Simulation summary

gas-phase ion-pair formation e⁻ + SiI(NMe2) → SiI⁻ + NMe2⁺ (rearranged) + e⁻ by ωB97M-V//ωB97X-D3(BJ) (remark: not checked against measurements) => 0 K thermochemical threshold energy 8.30 eV
an O vacancy with added H near the interface of monoclinic HfO2(001) on amorphous SiO2, 1.5 Å into the monoclinic HfO2 from interface 1 by hybrid DFT (HSE06) (remark: one site in one model; this method missed its lab check) => A_iso(177Hf) of the atom with the highest spin population, q = 0 50.3 MHz
diffusion of the interstitial O along the Σ5 (310)[001] symmetric tilt grain boundary in CsCl-type RhAl by DFT (r2SCAN) (remark: not checked against measurements) => defect segregation energy with respect to bulk RhAl (negative = bound) -2.87 eV
ferroelectric orthorhombic hafnium(IV) oxide, La at the Hf position next to Ta at the Hf position, charge +1, spin 1/2, about C1 symmetry, nucleus: O with 1 O at 2.07 Å and 4 Hf at 2.19 to 2.32 Å, 2.07 Å from the atom with the most spin by r²SCAN on HSE06 geometries (remark: a lower, rearranged state exists; the electron may be partly the host's own; in a test radical the isotropic part was over 25% off the all-electron value) => ¹⁷O isotropic hyperfine coupling constant -85.4 MHz, ¹⁷O dipolar hyperfine coupling T (A∥ = a_iso + 2T) -63.2 MHz
gaseous MoCl(NCMe)2, name: bis(acetonitrile)chloromolybdenum by binary-encounter-Bethe (BEB) theory on G0W0 levels//ωB97X-D3(BJ) (remark: not checked against measurements) => maximum total EI cross section 22.4 Å², peak position of the electron-impact ionization cross section 74 eV
Rh(111) (clean), band of the antisymmetric Mo-O stretch of O bonded to Mo and Rh (one mode per cell) at the reacting site before the step MoO2Cl* → MoO2* + Cl* (earlier: MoO2Cl2 dissociates at its bond to Cl), 1.0 nm² cell by r²SCAN+rVV10 => bond length averaged over the stretching bonds 1.761 Å, Cartesian interatomic force constant along the bond 31.4 eV/Å²
MoI4* → MoI3* + I* on Mo(110) already carrying 10.7 × 10¹⁴ Si adatoms/cm², 1.12 nm² cell by harmonic transition-state theory on rev-vdW-DF2 (remark: this method missed its lab check on clean surfaces' barriers; an adsorbed state may be short-lived; may be too fast, as any rise to the separated fragments isn't counted) => lg(k_fwd/s⁻¹) at 200 °C 11.9, lg(k_fwd/s⁻¹) at 300 °C 11.9, lg(k_fwd/s⁻¹) at 400 °C 12.0
MFM capacitor at V = 0 (film: Pca21 Hf0.5Zr0.5O2 (001), both electrodes: TiN (111) with Ti termination), 8 cation planes thick, ordered alloy, rock-salt TiN strained to fit the film, abrupt single-domain model, polarization counted from cubic fluorite, with Y in place of all the outermost cations and 1/2 O removed for each outermost cation at its top interface by r²SCAN+rVV10 (remark: not checked against measurements; such voltages were far off in lab checks, mostly with the wrong sign) => (φn^top − φn^bottom)/e at zero displacement field 0.71 V